DFT results

With r2SCAN, we obtain for WNiB₂ (Pnma, no. 62) a volume of 9.1 Å^3/atom. With r2SCAN+U, we obtain for Cu₃CrF₁₂ (C2/c, no. 15) a volume of 11.6 Å^3/atom.